Simulation summary

The Pt_{i} defect in luzonite-type Ga3AlAs4 (chemically ordered alloy, growth conditions giving the lowest formation energy, Δμ(Pt) = -1.24 eV with respect to elemental Pt) was studied in r²SCAN with HSE06 band edges (remark: a lower state may be missing; not checked against measurements), where its defect formation energy ΔH_D,q (q = +2, E_F = E_V) equals 2.79 eV, its defect formation energy ΔH_D,q (q = +1, E_F = E_V) equals 2.68 eV, its defect formation energy ΔH_D,q (q = 0, E_F = E_V) equals 2.93 eV, its defect formation energy ΔH_D,q (q = -1, E_F = E_V) equals 4.98 eV, its defect formation energy ΔH_D,q (q = -2, E_F = E_V) equals 6.91 eV and its defect formation energy at mid-gap equals 2.93 eV.

Within r²SCAN+rVV10 with HSE06 band edges, interstitial Mo in Mg3CdTe4 (P-43m) (an ordered alloy, in the growth that favours it most, with chemical potentials relative to the elements of 0 eV for Mo) (remark: a lower state may be missing; not checked against measurements) is found to have a defect formation energy ΔH_D,q (q = +2, E_F = E_V) of 1.24 eV, a defect formation energy ΔH_D,q (q = +1, E_F = E_V) of 2.16 eV, a defect formation energy ΔH_D,q (q = 0, E_F = E_V) of 4.31 eV, a defect formation energy ΔH_D,q (q = -1, E_F = E_V) of 7.10 eV, a defect formation energy ΔH_D,q (q = -2, E_F = E_V) of 10.16 eV and a defect formation energy at mid-gap of 3.54 eV.

Within r²SCAN with HSE06 band edges + a polaron self-interaction correction, Cu on Al's site in GaAl3P4 (P-43m) (an ordered alloy, in the growth that favours it most, with chemical potentials relative to the elements of -0.08 eV for Cu and -1.28 eV for Al) (remark: not checked against measurements) is found to have a defect formation energy ΔH_D,q (q = -1, E_F = E_V) of 2.58 eV and a defect formation energy at mid-gap of 1.43 eV.

The Si_{O} defect in IGZO (#160) (Wyckoff 3a site with 1 Zn + 3 In neighbours, mean distance 2.13 Å, under the most favourable growth conditions, Δμ_Si = -3.15 eV and Δμ_O = -3.07 eV relative to the elemental phases) was studied in r²SCAN with HSE06 band edges (remark: a lower state may be missing; an unsure finite-size correction; not checked against measurements), where its defect formation energy ΔH_D,q (q = +5, E_F = E_V) equals -6.53 eV.

The Cr_{i} defect in galena (lead monosulfide) (#225) (growth conditions chosen to minimise the dopant's formation energy, Cr chemical potential -0.69 eV referenced to the element) was studied in r²SCAN+rVV10 with HSE06 band edges (remark: a lower state may be missing; the defect may not keep this charge in a larger cell; not checked against measurements), where its defect formation energy ΔH_D,q (q = +4, E_F = E_V) equals 1.36 eV.

Interstitial Au in InAl3P4 (P-43m) (an ordered alloy, in the growth that favours it most, with chemical potentials relative to the elements of -0.06 eV for Au) was studied in r²SCAN with HSE06 band edges (remark: a lower state may be missing; not checked against measurements), where its defect formation energy ΔH_D,q (q = +2, E_F = E_V) equals 1.30 eV, its defect formation energy ΔH_D,q (q = +1, E_F = E_V) equals 1.15 eV, its defect formation energy ΔH_D,q (q = 0, E_F = E_V) equals 2.92 eV, its defect formation energy ΔH_D,q (q = -1, E_F = E_V) equals 5.09 eV and its defect formation energy at mid-gap equals 2.35 eV.

Interstitial K in Ga3AlP4 (P-43m) (an ordered alloy, in the growth that favours it most, with chemical potentials relative to the elements of -0.66 eV for K) was studied in r²SCAN with HSE06 band edges (remark: a lower state may be missing; not checked against measurements), where its defect formation energy ΔH_D,q (q = +1, E_F = E_V) equals 3.09 eV and its defect formation energy at mid-gap equals 4.23 eV.

Ru on C's site in Si2CN4 (Aea2) (with the pure elements as reservoirs) was studied in HSE06 (remark: a hybrid suits this metal reservoir poorly; not checked against measurements), where its defect formation energy ΔH_D,q (q = -2, E_F = E_V) equals 12.04 eV and its defect formation energy ΔH_D,q (q = -4, E_F = E_V) equals 22.65 eV.

Interstitial Mo in rhombohedral Bi2Se3 (R-3m) (in the growth that favours it most, with chemical potentials relative to the elements of -0.8 eV for Mo) was studied in r²SCAN+rVV10 with HSE06 band edges (remark: a lower state may be missing; an unsure finite-size correction; not checked against measurements), where its defect formation energy ΔH_D,q (q = +6, E_F = E_V) equals 0.47 eV.

Interstitial F in stibnite Sb2S3 (Pnma) (in the growth that favours it most, with chemical potentials relative to the elements of -3.09 eV for F) was studied in r²SCAN+rVV10 with HSE06 band edges (remark: a lower state may be missing; not checked against measurements), where its defect formation energy ΔH_D,q (q = +4, E_F = E_V) equals -0.77 eV, its defect formation energy ΔH_D,q (q = +2, E_F = E_V) equals 0.02 eV, its defect formation energy ΔH_D,q (q = +1, E_F = E_V) equals 0.31 eV, its defect formation energy ΔH_D,q (q = -1, E_F = E_V) equals 1.34 eV and its defect formation energy at mid-gap equals 0.43 eV.

Er on Ba's site in tetragonal BaTiO3 (P4mm) (with chemical potentials relative to the elements of 0 eV for Er and 0 eV for Ba) was studied in r²SCAN with HSE06 band edges + a hydrogenic model with r²SCAN's band mass (remark: the perfect host is probably unstable at 0 K; the guest's 4f shell is frozen; not checked against measurements), where its defect formation energy ΔH_D,q (q = 0, E_F = E_V) equals -0.13 eV.

Within r²SCAN with HSE06 band edges, interstitial Pt in HfSiO4 (I41/amd) (in the growth that favours it most, with chemical potentials relative to the elements of 0 eV for Pt) (remark: a lower state may be missing; an unsure finite-size correction; not checked against measurements) is found to have a defect formation energy ΔH_D,q (q = +4, E_F = E_V) of -2.13 eV and a defect formation energy ΔH_D,q (q = +3, E_F = E_V) of -0.77 eV.

Within r²SCAN+rVV10 with HSE06 band edges, the C_{Se} defect in monoclinic diarsenic triselenide (at the 4e position coordinated by 2 As atoms, mean bond length 2.41 Å, optimal growth conditions for incorporation, with C and Se chemical potentials of 0 and -0.23 eV referenced to the pure elements) (remark: a lower state may be missing; not checked against measurements) is found to have a defect formation energy ΔH_D,q (q = +2, E_F = E_V) of 2.57 eV and a defect formation energy ΔH_D,q (q = +1, E_F = E_V) of 3.47 eV.

Within r²SCAN with HSE06 band edges, the Rh_{B} defect in c-boron nitride (under the most favourable growth conditions for the dopant, Δμ_Rh = 0 eV and Δμ_B = -1.6 eV relative to the elemental phases) (remark: not converged with the cell's size; an unsure finite-size correction; not checked against measurements) is found to have a defect formation energy ΔH_D,q (q = +2, E_F = E_V) of 5.72 eV and a defect formation energy ΔH_D,q (q = -3, E_F = E_V) of 25.61 eV.

Within r²SCAN+rVV10 with HSE06 band edges, the I_{Se} defect in clausthalite (lead monoselenide) (under the most favourable growth conditions for the dopant, Δμ_I = -1.09 eV and Δμ_Se = -1.33 eV relative to the elemental phases) (remark: not checked against measurements) is found to have a defect formation energy ΔH_D,q (q = +1, E_F = E_V) of -0.29 eV and a defect formation energy at mid-gap of 0.07 eV.